First-principles data

* trigonal Al3NPAs (#156): GGA-PBEsol cell volume per atom 17.5 Å3/atom
* monoclinic Ni3Zn3Ge2 (#6), ε_biax = +0.5% in the (001) plane: GGA-PBEsol density of states within about 0.2 eV of the Fermi energy 0.390 states/eV per atom, E_strained − E_unstrained 0.325 meV atom⁻¹, half-trace of the in-plane stress tensor (compression negative) 0.832 GPa
* tetragonal ScBa2NbO6 (#123): MACE-MPA-0 (machine-learned potential) cell volume per atom 14.6 Å3/atom
* WCrO6 (P4/mmm), at 3 GPa: GGA-PBEsol ΔV/V -1.292 %
* monoclinic ScTaO4 (scandium orthotantalate) (#15), cell parameters taken from YTaO4: GGA-PBEsol lowest optical phonon frequency at Γ (imaginary shown as negative) 69.88 cm^-1
* orthorhombic SnSiO4 (#65), ε_biax = -2% in the (001) plane: GGA-PBEsol longest Si bond length in the first coordination shell 1.873 Å, (001) out-of-plane strain 1.460 %
* monoclinic Ge4SSe2Te (#6), +0.75% axial strain in the [100] direction: r²SCAN+rVV10 cell volume per atom 24.4 Å3/atom
* PbHfO3 (Amm2), +1.2% biaxial strain in the (100) plane: r²SCAN hole effective mass m_h* harmonically averaged over directions 0.594 m_e, E_strained − E_unstrained 3.390 meV atom⁻¹, half-trace of the in-plane stress tensor (compression negative) 3.311 GPa
* orthorhombic Ag5CuIn2 (#25): MACE-MPA-0 (machine-learned potential) lowest optical phonon frequency at Γ (imaginary shown as negative) 55.24 cm^-1
* beta-GaS (P63/mmc), +2% biaxial strain in the (0001) plane, other dimensions held: PBE+D3(BJ) lowest optical phonon frequency at Γ (imaginary shown as negative) 21.30 cm^-1
* tetragonal Al2AsP (#115), -0.5% axial strain in the [110] direction: HSE06 (remark: doubtful: it includes the strain energy of another functional's geometry) E_strained − E_unstrained 0.159 meV atom⁻¹
* trigonal NbAlN (#157): MACE-MPA-0 (machine-learned potential) cell volume per atom 12.2 Å3/atom
* orthorhombic WCoIr (#74): r²SCAN (remark: doubtful: it includes the strain energy of another functional's geometry) enthalpy of formation 0.10 eV per atom
* monoclinic Si4Ge3C (#6): GGA-PBE density of states within about 0.2 eV of the Fermi energy 0.133 states/eV per atom
* orthorhombic Zr3TaTi4Si8 (#25): MACE-MPA-0 (machine-learned potential) lowest optical phonon frequency at Γ (imaginary shown as negative) -44.90 cm^-1
* MgO (Fm-3m): PBE+D3(BJ) electron effective mass m* 0.35 m_e